Relaxed structures from a DFT study of these cases:
- C on O's site with added H near the interface of amorphous Al2O3 on β-Ga2O3(-201)
- C on O's site near the interface of amorphous Al2O3 on β-Ga2O3(-201)

They can include metastable forms and reference structures, such as a clean host or a free molecule. Learned potentials proposed many of the starting structures, and made any amorphous part.

A periodic cell (Al48CGa60HO161, charge +1), relaxed in r2SCAN:
271
Lattice="10.5862 0 0 0.3246 10.5813 0 0 0 25.3893" pbc="T T T"
Al 0.471 9.918 0.036
Ga 5.974 8.672 0.127
Ga 3.682 6.652 0.223
Ga 7.835 0.136 0.432
Ga 9.882 2.249 0.355
Ga 1.694 4.231 0.441
O 3.381 4.851 0.825
O 5.45 6.938 0.793
O 7.606 9.069 1.041
O 0.988 2.668 1.088
O 0.403 5.509 1.077
O 4.764 9.949 1.104
O 9.594 0.465 1.187
O 3.882 1.908 1.235
O 6.205 4.012 1.154
O 8.391 6.13 1.163
O 6.652 1.429 1.262
O 2.612 7.687 1.286
O 10.492 8.487 1.313
O 1.851 10.424 1.316
O 8.816 3.383 1.413
Ga 6.461 5.879 2.024
Ga 4.342 3.759 2.088
Ga 2.08 1.6 2.231
Ga 1.041 7.183 2.245
Ga 8.694 8.019 2.187
Ga 3.214 9.273 2.165
Ga 5.067 0.793 2.418
Ga 7.27 2.898 2.478
Ga 9.384 4.945 2.479
Ga 10.844 10.112 2.633
O 4.94 5.308 3.135
O 2.766 3.208 3.171
O 7.124 7.358 3.163
O 3.316 0.388 3.297
O 5.503 2.529 3.33
O 9.894 6.717 3.259
O 7.662 4.642 3.352
O 2.07 6.033 3.435
O 4.285 8.191 3.42
O 1.489 8.832 3.409
O 0.631 1.077 3.495
O 9.26 9.447 3.459
O 6.453 10.26 3.511
O 8.323 1.771 3.602
O 10.521 3.933 3.576
Ga 3.783 6.499 3.953
Ga 5.987 8.538 4.008
Ga 10.008 2.267 4.146
Ga 1.66 4.359 4.072
Ga 7.793 0.104 4.15
Ga 3.182 0.543 5.149
Ga 9.741 6.904 5.124
Ga 5.362 2.674 5.184
Ga 7.545 4.793 5.195
Ga 1.372 8.972 5.244
O 4.88 0.987 5.719
O 9.248 5.232 5.727
O 7.057 3.11 5.752
O 0.828 7.304 5.754
O 3.051 9.459 5.757
O 4.206 3.866 5.935
O 1.478 4.51 5.94
O 6.395 5.984 5.942
O 3.65 6.629 5.865
O 8.596 8.083 5.937
O 5.851 8.731 5.893
O 7.676 0.285 5.991
O 2.054 1.738 5.968
O 9.86 2.411 5.996
O 10.782 10.187 5.977
Ga 4.832 5.41 6.931
Ga 7.038 7.52 6.94
Ga 4.085 8.373 6.932
Ga 0.491 1.157 6.972
Ga 8.094 2.055 6.999
Ga 2.668 3.277 6.972
Ga 10.277 4.171 6.978
Ga 1.883 6.256 6.954
Ga 9.22 9.613 6.97
Ga 6.243 10.51 6.96
O 9.305 0.802 7.997
O 6.542 1.468 8.01
O 0.904 2.928 7.994
O 8.717 3.602 8.012
O 3.088 5.052 7.988
O 0.333 5.686 8.017
O 5.261 7.149 7.97
O 2.509 7.805 7.962
O 7.451 9.261 7.977
O 4.705 9.912 7.971
O 1.512 0.099 8.224
O 3.708 2.223 8.218
O 5.861 4.35 8.208
O 8.071 6.47 8.197
O 10.235 8.575 8.247
Ga 3.224 0.526 8.737
Ga 5.395 2.67 8.782
Ga 7.549 4.81 8.753
Ga 9.761 6.885 8.786
Ga 1.364 8.989 8.766
Ga 9.187 0.949 9.834
Ga 0.783 3.079 9.84
Ga 2.964 5.196 9.849
Ga 5.145 7.29 9.831
Ga 7.317 9.401 9.824
O 0.264 1.421 10.446
O 2.475 3.514 10.41
O 4.649 5.627 10.445
O 6.835 7.731 10.406
O 8.956 9.909 10.503
O 5.815 0.022 10.562
O 3.072 0.658 10.592
O 8.052 2.169 10.617
O 7.447 4.977 10.623
O 3.966 8.472 10.598
O 1.208 9.131 10.633
O 5.308 2.797 10.664
O 10.214 4.267 10.652
O 1.804 6.378 10.666
O 9.644 7.048 10.659
Ga 8.608 3.748 11.549
Ga 1.331 0.299 11.599
Ga 6.473 1.532 11.575
Ga 3.516 2.437 11.63
Ga 4.606 10.014 11.601
Ga 5.691 4.588 11.716
Ga 0.244 5.817 11.681
Ga 7.861 6.713 11.697
Ga 2.431 7.911 11.655
Ga 10.053 8.78 11.676
O 1.956 1.83 12.604
O 10.669 10.357 12.633
O 4.553 1.16 12.676
O 7 3.5 12.74
O 4.127 3.978 12.664
O 9.13 5.494 12.746
O 6.312 6.129 12.702
O 8.483 8.251 12.676
O 2.822 9.627 12.659
O 0.659 7.589 12.8
O 5.641 8.926 12.806
O 1.302 4.737 12.868
O 9.708 2.709 12.966
O 3.437 6.893 12.96
C 7.221 0.776 13.211
Ga 9.138 0.878 13.389
Ga 0.94 3.048 13.414
Ga 7.307 9.438 13.428
Ga 2.987 5.192 13.451
Ga 5.14 7.312 13.464
H 9.275 3.21 13.765
Al 4.647 1.119 14.432
Al 2.792 9.717 14.427
O 6.533 1.488 14.529
Al 6.975 3.365 14.511
Al 9.184 5.575 14.55
Al 0.582 7.673 14.617
O 8.702 3.86 14.911
O 4.465 10.083 14.905
O 0.22 5.998 15.114
O 1.348 0.263 15.172
O 9.204 1.015 15.247
O 0.821 2.931 15.235
O 5.735 4.425 15.222
O 2.179 8.241 15.187
O 2.928 5.036 15.263
O 8.024 6.65 15.326
O 5.341 7.336 15.321
O 7.298 9.415 15.32
O 3.636 2.267 15.353
O 10.006 8.773 15.444
Al 6.441 6.034 15.899
Al 1.927 1.724 16.03
Al 7.344 0.625 16.14
Al 4.088 3.875 16.102
Al 9.703 2.71 16.223
Al 5.582 9.026 16.171
Al 10.578 10.367 16.192
Al 1.383 5.153 16.443
Al 8.459 8.264 16.429
O 7.797 2.397 16.762
O 5.625 0.232 16.922
Al 2.37 8.315 17.001
O 0.13 1.405 17.174
O 10.481 4.171 17.171
O 1.524 6.775 17.349
O 3.989 9.067 17.263
O 8.717 10.28 17.307
O 2.649 4.125 17.411
O 6.928 5.254 17.389
O 6.752 8.104 17.378
O 1.085 9.49 17.465
O 2.638 1.06 17.567
O 5.091 3.503 17.668
O 9.317 7.173 17.704
Al 4.131 0.164 17.891
Al 6.956 3.399 18.034
Al 1.112 0.453 18.323
Al 8.23 5.907 18.365
Al 3.798 4.085 18.73
Al 0.339 7.386 18.708
Al 7.802 0.448 18.914
Al 10.235 4.066 18.915
O 8.475 4.188 18.923
O 6.676 1.875 19.101
Al 6.63 8.211 19.153
O 4.432 0.408 19.639
O 10.7 5.711 19.556
O 2.11 7.88 19.613
O 4.163 5.53 19.66
O 7.502 6.747 19.734
O 4.925 8.295 19.725
O 7.546 9.568 19.767
O 9.159 0.648 19.941
O 0.487 2.838 19.854
O 10.312 8.555 19.931
O 1.189 0.149 19.98
O 3.5 2.892 19.995
Al 3.604 7.143 20.136
Al 5.261 2.04 20.258
Al 1.958 3.034 20.832
Al 4.435 9.688 20.791
Al 10.548 1.24 20.941
O 5.839 3.687 20.94
Al 1.247 9.072 20.862
Al 9.083 9.549 20.922
Al 5.041 5.261 21.334
Al 0.336 5.784 21.312
Al 7.999 6.454 21.418
O 1.679 4.629 21.667
O 9.252 5.194 21.836
O 4.09 6.816 21.814
O 2.935 9.394 21.763
O 8.663 7.987 21.947
O 10.623 10.195 21.947
O 5.437 1.439 21.952
O 1.578 1.796 21.969
O 0.92 7.292 21.997
O 6.411 6.207 22.08
O 5.558 9.283 22.083
O 9.508 2.176 22.25
O 8.162 10.506 22.34
O 4.297 4.354 22.74
Al 6.173 0.032 22.755
Al 5.623 3.095 22.754
Al 5.488 7.611 22.837
Al 8.902 3.701 22.91
Al 9.27 0.619 23.241
Al 2.666 4.735 23.171
O 7.199 3.676 23.485
Al 3.11 9.388 23.56
Al 1.745 1.699 23.697
Al 0.988 7.346 23.736
Al 8.632 8.264 23.699
O 6.922 7.935 24.001
O 3.062 0.508 24.102
O 2.071 3.388 24.157
O 2.204 6.108 24.215
O 9.877 7.014 24.244
O 4.272 8.136 24.19
O 1.532 8.929 24.263
O 0.244 1.006 24.371
O 5.278 2.387 24.398
O 9.762 4.122 24.418
O 9.421 9.703 24.421
O 6.201 10.472 24.506
O 8.264 1.652 24.682
Al 6.818 2.862 25.15
Al 4.492 0.949 25.151
Al 9.587 5.636 25.305

A periodic cell (Al48CGa60HO161, charge +1), relaxed in r2SCAN:
271
Lattice="10.5862 0 0 0.3246 10.5813 0 0 0 25.3893" pbc="T T T"
Al 0.481 9.906 0.042
Ga 5.983 8.667 0.137
Ga 3.691 6.646 0.226
Ga 7.846 0.13 0.44
Ga 9.892 2.241 0.364
Ga 1.704 4.226 0.442
O 3.393 4.844 0.825
O 5.46 6.932 0.799
O 7.617 9.063 1.048
O 1.001 2.661 1.09
O 0.413 5.503 1.083
O 4.775 9.942 1.109
O 9.605 0.458 1.193
O 3.894 1.9 1.238
O 6.217 4.004 1.157
O 8.4 6.124 1.175
O 6.663 1.423 1.266
O 2.623 7.682 1.292
O 10.503 8.48 1.322
O 1.863 10.416 1.319
O 8.834 3.377 1.426
Ga 6.473 5.875 2.031
Ga 4.355 3.754 2.09
Ga 2.093 1.594 2.234
Ga 8.706 8.014 2.198
Ga 3.227 9.266 2.173
Ga 1.055 7.176 2.252
Ga 5.081 0.786 2.422
Ga 7.284 2.893 2.483
Ga 9.398 4.94 2.491
Ga 10.857 10.105 2.64
O 4.954 5.301 3.137
O 2.78 3.202 3.171
O 7.137 7.353 3.172
O 3.331 0.382 3.302
O 5.518 2.521 3.335
O 9.91 6.712 3.269
O 7.676 4.635 3.363
O 2.088 6.028 3.44
O 4.303 8.185 3.427
O 1.506 8.828 3.416
O 0.644 1.071 3.496
O 9.273 9.439 3.47
O 6.467 10.253 3.518
O 8.336 1.763 3.607
O 10.538 3.926 3.584
Ga 3.801 6.493 3.961
Ga 6.003 8.531 4.023
Ga 1.678 4.353 4.074
Ga 7.807 0.098 4.161
Ga 10.022 2.26 4.151
Ga 9.766 6.897 5.137
Ga 3.204 0.537 5.154
Ga 5.387 2.663 5.189
Ga 7.567 4.784 5.209
Ga 1.396 8.968 5.253
O 4.902 0.978 5.728
O 9.272 5.224 5.736
O 7.079 3.099 5.761
O 0.856 7.3 5.761
O 3.079 9.452 5.763
O 4.238 3.86 5.945
O 1.507 4.507 5.941
O 6.421 5.983 5.947
O 3.679 6.623 5.872
O 5.878 8.724 5.909
O 7.694 0.274 6.003
O 2.073 1.736 5.962
O 9.877 2.403 6.001
O 8.621 8.067 5.966
O 10.801 10.18 5.983
Ga 4.866 5.404 6.941
Ga 4.115 8.369 6.943
Ga 0.513 1.154 6.974
Ga 8.115 2.048 7.013
Ga 2.688 3.275 6.969
Ga 10.299 4.163 6.984
Ga 1.917 6.25 6.959
Ga 7.065 7.503 6.967
Ga 9.242 9.607 6.985
Ga 6.268 10.5 6.972
O 9.322 0.792 8.008
O 6.558 1.464 8.022
O 0.928 2.923 7.988
O 8.745 3.589 8.024
O 3.127 5.048 7.994
O 0.363 5.679 8.012
O 5.293 7.145 7.985
O 2.541 7.799 7.967
O 7.474 9.254 8.003
O 4.735 9.907 7.99
O 1.544 0.086 8.206
O 3.725 2.219 8.21
O 5.906 4.356 8.22
O 8.09 6.442 8.235
O 10.26 8.566 8.256
Ga 3.244 0.525 8.736
Ga 5.407 2.682 8.761
Ga 7.593 4.775 8.823
Ga 9.789 6.87 8.784
Ga 1.391 8.984 8.76
Ga 9.221 0.946 9.85
Ga 0.796 3.083 9.837
Ga 5.197 7.273 9.847
Ga 3.014 5.188 9.858
Ga 7.354 9.408 9.852
O 0.322 1.393 10.4
O 2.496 3.509 10.4
O 6.88 7.73 10.436
O 4.694 5.621 10.473
O 8.998 9.9 10.523
O 5.91 0.058 10.645
O 3.12 0.649 10.589
O 8.094 2.192 10.616
O 5.306 2.839 10.644
O 10.236 4.279 10.632
O 4.038 8.467 10.627
O 1.256 9.125 10.626
O 7.48 4.924 10.699
O 1.851 6.38 10.655
O 9.681 7.033 10.656
Ga 1.355 0.3 11.605
Ga 6.535 1.716 11.551
Ga 3.523 2.438 11.625
Ga 4.655 10.017 11.602
Ga 8.7 3.723 11.703
Ga 0.287 5.807 11.66
Ga 7.901 6.656 11.689
Ga 2.471 7.908 11.651
Ga 10.111 8.762 11.658
Ga 5.718 4.581 11.794
H 6.458 0.208 12.645
O 1.994 1.818 12.605
O 10.687 10.325 12.638
O 4.609 1.167 12.66
O 4.125 3.974 12.665
O 6.347 6.121 12.741
O 8.583 8.153 12.698
O 2.864 9.623 12.652
O 9.741 2.596 12.827
O 6.978 3.365 12.836
O 9.151 5.449 12.754
O 0.697 7.584 12.788
O 1.306 4.727 12.854
O 5.736 8.925 12.852
O 3.453 6.884 12.962
C 7.223 0.644 13.28
Ga 0.856 3.024 13.316
Ga 9.176 0.923 13.351
Ga 2.979 5.179 13.453
Ga 5.146 7.312 13.461
Ga 7.444 9.217 13.574
Al 4.626 1.086 14.414
Al 2.772 9.71 14.419
O 6.521 1.272 14.458
Al 9.21 5.521 14.556
Al 0.551 7.701 14.601
Al 7.073 3.249 14.748
O 4.443 10.058 14.905
O 8.76 3.889 15.055
O 0.229 6.029 15.108
O 1.354 0.277 15.154
O 9.217 1.11 15.21
O 0.942 2.946 15.157
O 5.73 4.415 15.198
O 2.142 8.253 15.188
O 2.952 5.07 15.265
O 8.019 6.633 15.3
O 5.341 7.325 15.325
O 3.686 2.263 15.356
O 7.303 9.359 15.399
O 9.955 8.792 15.456
Al 6.423 5.988 15.849
Al 1.99 1.714 15.979
Al 9.93 2.799 16.036
Al 4.104 3.894 16.095
Al 7.198 0.614 16.178
Al 5.536 8.979 16.215
Al 10.483 10.428 16.217
Al 1.422 5.207 16.434
Al 8.437 8.142 16.404
O 7.281 2.442 16.469
O 5.563 0.157 16.945
Al 2.304 8.358 17
O 0.121 1.475 17.143
O 10.574 4.192 17.129
O 3.938 9.049 17.283
O 8.706 10.475 17.323
O 2.649 4.173 17.408
O 6.874 5.27 17.382
O 1.497 6.811 17.36
O 6.753 8.087 17.405
O 1.033 9.551 17.452
O 2.629 1.075 17.558
O 5.039 3.53 17.687
O 9.299 7.133 17.702
Al 4.085 0.14 17.915
Al 6.865 3.403 17.944
Al 1.083 0.511 18.306
Al 8.201 5.867 18.353
Al 3.765 4.114 18.74
Al 0.316 7.358 18.724
O 8.483 4.117 18.78
Al 10.252 4.038 18.853
Al 7.797 0.468 18.953
O 6.673 1.889 19.056
Al 6.638 8.194 19.172
O 4.423 0.415 19.648
O 10.675 5.682 19.55
O 2.099 7.881 19.624
O 4.149 5.543 19.68
O 7.509 6.713 19.74
O 4.929 8.301 19.737
O 0.489 2.827 19.836
O 7.552 9.563 19.772
O 10.3 8.548 19.927
O 1.178 0.155 19.96
O 9.151 0.65 19.977
O 3.494 2.901 19.995
Al 5.26 2.056 20.244
Al 3.598 7.157 20.151
Al 1.953 3.025 20.828
Al 1.245 9.079 20.846
Al 4.441 9.695 20.803
O 5.841 3.693 20.938
Al 9.084 9.541 20.933
Al 10.552 1.233 20.951
Al 5.036 5.266 21.339
Al 0.326 5.758 21.308
Al 7.998 6.442 21.43
O 1.674 4.613 21.667
O 9.243 5.175 21.836
O 4.089 6.823 21.827
O 2.934 9.395 21.76
O 5.455 1.44 21.937
O 10.633 10.182 21.95
O 1.578 1.787 21.967
O 0.909 7.265 21.995
O 8.661 7.978 21.953
O 6.408 6.207 22.088
O 5.56 9.287 22.096
O 9.518 2.168 22.262
O 8.169 10.496 22.353
O 4.297 4.35 22.74
Al 6.179 0.035 22.761
Al 5.627 3.094 22.751
Al 5.489 7.611 22.847
Al 8.905 3.689 22.921
Al 2.664 4.728 23.17
Al 9.279 0.61 23.251
O 7.201 3.668 23.489
Al 3.11 9.379 23.56
Al 1.749 1.691 23.697
Al 0.987 7.332 23.731
Al 8.635 8.258 23.706
O 6.925 7.931 24.009
O 3.067 0.499 24.102
O 2.075 3.379 24.156
O 2.203 6.097 24.217
O 4.274 8.131 24.199
O 9.877 7.006 24.25
O 1.534 8.916 24.262
O 0.252 0.995 24.375
O 5.28 2.377 24.394
O 9.766 4.117 24.424
O 9.429 9.694 24.429
O 6.208 10.469 24.511
O 8.274 1.648 24.688
Al 4.496 0.94 25.154
Al 6.819 2.851 25.152
Al 9.594 5.63 25.314

A periodic cell (Al48CGa60HO161, charge +1), relaxed in r2SCAN:
271
Lattice="10.5862 0 0 0.3246 10.5813 0 0 0 25.3893" pbc="T T T"
Al 0.472 9.927 0.03
Ga 5.974 8.676 0.123
Ga 3.684 6.653 0.218
Ga 7.834 0.138 0.422
Ga 9.884 2.25 0.353
Ga 1.697 4.23 0.443
O 3.383 4.852 0.831
O 5.452 6.937 0.789
O 7.608 9.071 1.041
O 0.991 2.668 1.092
O 0.406 5.509 1.081
O 4.769 9.947 1.105
O 9.595 0.464 1.186
O 3.886 1.908 1.235
O 6.212 4.013 1.155
O 8.394 6.129 1.167
O 6.654 1.426 1.265
O 2.616 7.684 1.291
O 10.491 8.485 1.315
O 1.852 10.422 1.317
O 8.823 3.379 1.42
Ga 6.461 5.876 2.021
Ga 4.345 3.753 2.085
Ga 2.081 1.594 2.232
Ga 1.043 7.178 2.247
Ga 8.694 8.015 2.185
Ga 3.22 9.27 2.164
Ga 5.073 0.784 2.413
Ga 7.275 2.89 2.477
Ga 9.386 4.937 2.484
Ga 10.843 10.102 2.63
O 4.944 5.301 3.136
O 2.77 3.199 3.177
O 7.128 7.351 3.165
O 3.319 0.38 3.294
O 5.506 2.522 3.327
O 9.896 6.707 3.264
O 7.665 4.631 3.358
O 2.071 6.027 3.444
O 4.291 8.184 3.426
O 1.486 8.823 3.411
O 0.633 1.062 3.501
O 9.263 9.434 3.473
O 6.455 10.251 3.517
O 8.324 1.76 3.61
O 10.521 3.919 3.587
Ga 3.787 6.491 3.953
Ga 5.994 8.527 4.016
Ga 1.661 4.349 4.072
Ga 7.795 0.094 4.156
Ga 10.011 2.251 4.156
Ga 3.184 0.523 5.147
Ga 9.746 6.881 5.129
Ga 5.365 2.656 5.178
Ga 7.552 4.768 5.204
Ga 1.37 8.957 5.245
O 4.883 0.969 5.71
O 9.255 5.208 5.729
O 3.054 9.435 5.742
O 7.059 3.085 5.753
O 0.828 7.293 5.765
O 1.484 4.49 5.944
O 6.403 5.962 5.948
O 3.66 6.611 5.872
O 5.877 8.707 5.906
O 7.68 0.253 6.005
O 2.055 1.716 5.97
O 9.862 2.368 6.012
O 4.221 3.843 5.956
O 8.613 8.042 5.988
O 10.786 10.158 6.019
Ga 4.847 5.391 6.942
Ga 4.081 8.35 6.927
Ga 0.506 1.134 6.993
Ga 8.092 2.03 7
Ga 2.669 3.254 6.972
Ga 10.28 4.153 6.984
Ga 1.889 6.238 6.957
Ga 7.049 7.47 6.969
Ga 9.223 9.587 6.995
Ga 6.238 10.485 6.951
O 4.69 9.89 7.93
O 9.275 0.761 8.05
O 6.53 1.448 8.004
O 0.907 2.904 7.999
O 8.727 3.578 7.997
O 3.098 5.03 7.991
O 0.334 5.68 8.007
O 5.269 7.133 7.982
O 2.496 7.792 7.955
O 7.471 9.237 8.016
O 1.524 0.072 8.237
O 3.701 2.194 8.22
O 5.891 4.347 8.226
O 8.066 6.416 8.259
O 10.187 8.595 8.351
Ga 5.382 2.675 8.743
Ga 3.241 0.491 8.758
Ga 7.583 4.736 8.845
Ga 9.764 6.857 8.808
Ga 1.359 8.968 8.786
Ga 5.149 7.248 9.844
Ga 7.241 9.359 9.83
Ga 9.129 1.068 9.856
Ga 0.786 3.052 9.85
Ga 2.966 5.16 9.852
O 5.932 10.529 10.336
O 0.248 1.379 10.433
O 2.482 3.476 10.412
O 4.656 5.586 10.446
O 6.843 7.696 10.45
O 7.97 2.338 10.459
O 3.042 0.636 10.61
O 5.3 2.787 10.645
O 10.216 4.279 10.591
O 1.809 6.35 10.648
O 3.95 8.425 10.581
O 1.191 9.093 10.649
O 7.443 4.917 10.726
O 9.661 7.048 10.678
O 8.682 10.158 10.894
Ga 6.386 1.37 11.302
Ga 1.332 0.279 11.616
Ga 4.561 9.956 11.618
Ga 3.508 2.407 11.653
Ga 8.702 3.699 11.663
Ga 5.677 4.571 11.739
Ga 0.268 5.768 11.674
Ga 7.884 6.634 11.727
Ga 2.444 7.861 11.663
Ga 10.129 8.688 11.809
C 7.684 0.266 12.247
O 4.693 1.14 12.626
O 1.985 1.8 12.645
O 4.142 3.937 12.674
O 9.152 5.421 12.748
O 6.315 6.078 12.73
O 8.562 8.085 12.749
O 2.869 9.592 12.656
O 10.785 10.25 12.702
O 9.741 2.594 12.794
O 1.313 4.684 12.841
O 0.723 7.518 12.822
O 5.657 8.896 12.787
O 3.461 6.835 12.937
H 6.832 2.501 13.03
O 7.033 3.45 12.987
Ga 9.2 0.894 13.279
Ga 7.367 9.372 13.338
Ga 0.83 3.009 13.376
Ga 2.976 5.146 13.46
Ga 5.145 7.286 13.475
Al 4.673 1.207 14.428
Al 2.784 9.757 14.424
Al 9.191 5.568 14.562
Al 0.593 7.681 14.639
O 6.358 1.651 14.767
O 4.448 10.163 14.892
Al 7.067 3.315 15.042
O 9.086 1.014 15.132
O 8.752 3.951 15.07
O 0.23 6.017 15.12
O 1.316 0.289 15.152
O 0.826 2.945 15.208
O 2.183 8.274 15.178
O 7.272 9.488 15.21
O 3.602 2.324 15.341
O 5.729 4.505 15.323
O 2.925 5.07 15.267
O 8.021 6.686 15.32
O 5.326 7.387 15.318
O 9.989 8.787 15.419
Al 1.943 1.743 15.971
Al 6.434 6.112 15.956
Al 7.256 0.654 16.067
Al 4.096 3.919 16.122
Al 5.551 9.082 16.138
Al 9.773 2.825 16.153
Al 10.489 10.419 16.157
Al 8.456 8.258 16.377
Al 1.409 5.205 16.451
O 7.695 2.506 16.708
O 5.615 0.179 16.983
Al 2.337 8.373 16.99
O 10.622 1.437 17.131
O 10.557 4.209 17.188
O 8.683 10.347 17.246
O 1.516 6.828 17.346
O 6.757 8.114 17.319
O 3.953 9.099 17.25
O 2.685 4.206 17.429
O 6.921 5.303 17.441
O 1.032 9.532 17.441
O 2.593 1.095 17.545
O 5.096 3.506 17.715
O 9.319 7.205 17.695
Al 4.089 0.185 17.891
Al 6.946 3.444 18.091
Al 1.048 0.502 18.285
Al 8.258 5.932 18.375
Al 0.334 7.421 18.699
Al 3.809 4.118 18.752
Al 7.796 0.461 18.878
Al 10.26 4.091 18.911
O 8.501 4.207 18.919
O 6.697 1.896 19.109
Al 6.633 8.232 19.109
O 4.412 0.444 19.636
O 10.697 5.743 19.556
O 2.113 7.916 19.612
O 4.174 5.565 19.672
O 7.512 6.782 19.727
O 4.933 8.327 19.705
O 7.551 9.582 19.736
O 1.177 0.183 19.946
O 9.155 0.662 19.915
O 0.489 2.854 19.851
O 10.312 8.579 19.928
O 3.5 2.923 20.01
Al 3.609 7.179 20.13
Al 5.261 2.061 20.247
Al 1.956 3.047 20.833
Al 1.252 9.113 20.84
Al 4.441 9.716 20.78
Al 10.54 1.26 20.922
O 5.843 3.714 20.932
Al 9.079 9.572 20.904
Al 5.043 5.291 21.333
Al 0.336 5.806 21.311
Al 8 6.482 21.41
O 1.674 4.643 21.669
O 9.251 5.217 21.835
O 4.096 6.853 21.811
O 2.937 9.426 21.752
O 5.44 1.463 21.945
O 8.667 8.012 21.944
O 10.624 10.223 21.933
O 1.576 1.807 21.966
O 0.924 7.306 22
O 6.416 6.23 22.076
O 5.56 9.309 22.078
O 9.507 2.195 22.242
O 8.163 10.53 22.328
Al 6.176 0.056 22.748
Al 5.625 3.117 22.746
O 4.301 4.38 22.739
Al 5.492 7.636 22.829
Al 8.904 3.721 22.904
Al 9.273 0.635 23.228
Al 2.666 4.747 23.169
O 7.202 3.691 23.482
Al 3.113 9.403 23.55
Al 1.746 1.71 23.691
Al 0.993 7.358 23.734
Al 8.637 8.274 23.694
O 6.926 7.95 23.997
O 3.064 0.521 24.101
O 2.074 3.398 24.155
O 2.212 6.12 24.217
O 9.881 7.026 24.248
O 4.278 8.155 24.19
O 1.537 8.942 24.261
O 0.245 1.018 24.369
O 5.279 2.403 24.393
O 9.761 4.132 24.418
O 9.423 9.716 24.414
O 6.208 10.488 24.503
O 8.265 1.663 24.682
Al 4.496 0.963 25.144
Al 6.822 2.873 25.141
Al 9.592 5.645 25.305
